Calculated properties

addition reaction MoO₂I₂ + Si₂H₆ → MoO(SiH₃O)(SiH₃)I₂ in the gas phase; PW6B95-D3(BJ)//ωB97X-D3(BJ) (remark: not checked against measurements); enthalpy of activation at 298 K (singlet pathway, from separated reactants) 111.4 kJ mol⁻¹
gas-phase conversion of WOF₄ to WO(SiH₃)F₃ via silylation by SiH₄ with release of HF; CCSD(T)//ωB97X-D3(BJ) (ωB97X-V for some structures) (remark: not checked against measurements; its basis overbinds saddles with such heavy atoms, so the barrier is probably too low); enthalpy of activation at 298 K (singlet pathway, from separated reactants) 191.0 kJ mol⁻¹
gas-phase reaction Al(CH3CH2CH2CH2)(CH3)2 → Al(C2H5)(CH3)2 + C2H4; CCSD(T)//PBE0-D3(BJ) (remark: the same calculation in ωB97M-V missed its lab check on main-group barriers); activation enthalpy of an individual reaction step at 298 K 165.2 kJ mol⁻¹
gas-phase ligand exchange between MoO₂Cl₂ and SiH₂Cl₂ to form MoH(O)₂Cl and SiHCl₃; PW6B95-D3(BJ)//ωB97X-D3(BJ) (remark: not checked against measurements); enthalpy of activation at 298 K (singlet pathway, from separated reactants) 95.2 kJ mol⁻¹